Simulation summary

WMo3 (Immm) | DFT-r2SCAN | real part of the relative permittivity at 633 nm: 4.7 | imaginary permittivity ε″ at 633 nm: 31
tetragonal ScTaGa (P4/nmm) | DFT-r2SCAN | real part of the relative permittivity at 633 nm: -5.3 | imaginary permittivity ε″ at 633 nm: 24
orthorhombic Mn5Al (Cmmm) | DFT-r2SCAN | real part of the relative permittivity at 633 nm: -0.43 | imaginary permittivity ε″ at 633 nm: 20
tetragonal La4GeTe3 (I4/mmm) | r2SCAN+rVV10 | real part of the relative permittivity at 633 nm: 4.7 | imaginary permittivity ε″ at 633 nm: 7.3